| Formula | Space group | Functional | Remark | V/N [Å3/atom] |
|---|---|---|---|---|
| Ti₂NbZn₃ | P4/mmm | PET-MAD-S 1.6 (machine-learned potential) | - | 15 |
| BeZnGe₂As₄ | C2 | GGA-PBEsol | - | 21 |
| RhZn₂Ga | P2₁/m | PET-OMAD-S (machine-learned potential) | - | 14 |
| Ba2AgB2S6 | C2/m | r²SCAN | - | 23 |
| Pb₄Sn₂S₂Te₃Se | Amm2 | HSE | - | 31 |
| CrS₂ | R3m | HSE06+D3 | - | 16 |
| Co₃CuNi₄ | P2/m | SevenNet-l3i5 (machine-learned potential) | - | 11 |
| Zr₄PdAu | P4/mmm | GGA-PBEsol | - | 20 |
| Ti₃Rh₆Sn₂Ge | Immm | HSE12 | - | 15 |
| Ca2ScO3 | Immm | GGA-PBEsol | - | 12 |
| CdHg₂ZnS₄ | I4̄2m | GGA-PBEsol | - | 23 |
| LaScCu₂O₄ | C2/m | GGA-PBEsol | doubtful: it relaxed to a cell whose proportions differ from the given one's by over 8% | 15 |